At the r²SCAN level, cubic BaNbO3 shows a crystal density of 6.70 g cm⁻³, a decomposition energy (negative if stable) of -34 meV per atom and a cohesive energy of 6.51 eV per atom.